r2SCAN run on H_O in the TiN(001)–m-HfO2(010)–TiN(001) capacitor stack with 7.5 surplus O per nm², at interface 1, 2.0 Å away from the last atomic plane of the electrode, bonded to 1×Hf and 1×Ti, 9.4×10¹³ cm⁻² (remark: one site in one model; the defect moves or rebonds away from this site; includes a wider rearrangement of the stack; another form of the defect shifts it differently; only its sign was checked against measurements) finished: ΔΦB,n (> 0 when the effective work function increases) = -0.07 eV
r2SCAN run on Y_Zr in the TiN(001)/m-ZrO2(010)/TiN(001) stack with 5.5 excess O per nm², interface 1, 2.9 Å from the electrode's outer plane, site bound to 7 O, 9.2×10¹³ /cm² (remark: one site in one model; only its sign was checked against measurements) finished: ΔΦB,n (> 0 when the effective work function increases) = 0.12 eV
HSE06 run on F on O's site in a stack of orthorhombic Hf0.5Zr0.5O2 between TiN(111) electrodes, 1.4 Å from the electrode's outer plane at interface 2, at a site bonded to 2 Hf + 3 Ti, 6.3×10¹³ per cm² (remark: one site in one model; the defect moves or rebonds away from this site; the oxide holds a little charge at the Fermi level; run without spin; only its sign was checked against measurements) finished: ΔΦB,n (> 0 when the effective work function increases) = 0.00 eV